DFT results

Task: estimate the BLYP result for CoCuSi4 (R-3m) (+3% biaxial strain in the (0001) plane).
Answer: density of states within about 0.2 eV of the Fermi level 0.338 states/eV per atom, energy relative to the unstrained cell 14.73 meV/atom and mean in-plane stress, positive in tension 5.015 GPa